Calculated properties

Crystal & Space group & System & Method & Result \\
\hline
Al2CO & R-3m & - & PET-OMAD-S+D3(BJ) (machine-learned potential) & single-crystal elastic constant C44 107.3 GPa; Hill-averaged Poisson ratio 0.229; longitudinal sound speed in the polycrystalline material 10.38 km/s; v$_{t}$ (polycrystal) 6.158 km/s; Debye characteristic temperature from elastic data 950.7 K \\
VAl & Cmmm & - & PET-MAD-S 1.6 (machine-learned potential) & E$_{f}$ -0.24 eV per atom \\
Fr$_{2}$CsK$_{3}$I$_{6}$ & C2/m, No. 12 & - & GGA-PBEsol & directionally averaged hole effective mass (harmonic mean) 1.087 m₀; G$_{Hill}$ 5.01 GPa; VRH Young's modulus 13.03 GPa; Hill-averaged Poisson ratio 0.299; longitudinal sound speed in the polycrystalline material 2.082 km/s \\
MnFe2Al3 & P4/mmm & at 12 GPa & HLE17 & net spin moment 0.94 μ_B/atom \\